First-principles data

L10 PdZn (space group P4/mmm)
functional: r²SCAN
magnetic moment: 0.00 μB/atom

Hf4TiSnC4 (space group P63mc)
functional: r²SCAN
magnetic moment: 0.00 μB/atom

rhombohedral Mg₃TaON₃ (space group R3m)
functional: r²SCAN
magnetic moment: 0.00 μB/atom

hexagonal ThAl₃C₃ (space group P6₃/mmc)
functional: r²SCAN
magnetic moment: 0.00 μB/atom

cubic LiRu₂O₄ (space group Fd3̄m)
functional: r²SCAN
magnetic moment: 0.43 μB/atom

orthorhombic TaNb₂VIr₄Ge₄ (space group Pmm2)
functional: r²SCAN
magnetic moment: 0.00 μB/atom

hexagonal MgAl₃B₈ (space group P6/mmm)
functional: r²SCAN
magnetic moment: 0.00 μB/atom

2H-CuScO2 (space group P63/mmc)
functional: r²SCAN
magnetic moment: 0.00 μB/atom

monoclinic TbB₃O₆ (space group C2)
functional: r²SCAN
remark: 4f moments left out
magnetic moment: 0.00 μB/atom

NaAlS2 (space group Pbca)
functional: r2SCAN+rVV10
magnetic moment: 0.00 μB/atom

hexagonal Sc₂TlC (space group P6₃/mmc)
functional: r²SCAN
magnetic moment: 0.00 μB/atom

monoclinic AlAsTe₃ (space group C2/m)
functional: HSEsol
magnetic moment: 0.00 μB/atom